Calculated properties

formula  space group  case  theory  remark  result
V₆CoRh  Pm3̄, #200  -  MACE-MPA-0 (machine-learned potential)  -  average volume per atom 13 Å^3/atom
Sn₃Ge₄Si₅  Cm, #8  neutral point defect v_{Si} (next to 1 Ge and 3 Sn), cell size N_atoms = 24  r²SCAN  -  density of states within about 0.4 eV of the Fermi energy 0.183 states/eV per atom
LaCuAuGe₂  I4̄m2, #119  -  r²SCAN  -  density of states within about 0.2 eV of the Fermi energy 0.260 states/eV per atom
Sr₃In₂As₄  C2/m, #12  neutral point defect v_{Sr} (5-fold site), cell size N_atoms = 27  HSE06  doubtful  M_tot per cell 0.251 μ_B; maximum local spin moment 0.137 μ_B
Hf₄RhIn(110) slab  P4/mmm, #123  t_film = 9.1 Å  MVS  -  theoretical VBM–CBM gap 0.0 eV
ordered Ta₁.₅Nb₀.₅O₅  P1, #1  neutral point defect v_{Ta} (site 1 of 3), 28-atom supercell, referenced to the pure elements  GGA-PBEsol  -  ΔE_f 13.3 eV
AgZn₂GaSe₄  Pm, #6  point defect Cd_{Ga}, 1 in every 4 substituted  GGA-PBEsol  -  energy of substitution 0.2 eV
BaSrCdAs₂  Cmc2₁, #36  point defect S_{As} (6-fold site), 1 in every 12 substituted  HSE06  -  theoretical largest energy gap near the Fermi level 1.083 eV; theoretical HOMO-LUMO energy gap ΔE_HL 0.000 eV
SrSiH6  R-3m  -  HSE06+BSE  -  binding energy E_bind of the lowest momentum-direct exciton 0.443 eV; n(589 nm) with excitonic effects 2.209
Ba₆Mg₂In(010) slab  Fmmm, #69  t_film = 14.9 Å  HSE06  -  WF 2.4 eV
RuGeSi  P4/nmm  (001) surface, 10.7 Å film  vdW-DF2  doubtful  density of states within about 0.2 eV of the Fermi energy 0.332 states/eV per atom
Ti₄C₃O  R3̄m, #166  -  r²SCAN  -  density of states within about 0.2 eV of the Fermi energy 0.387 states/eV per atom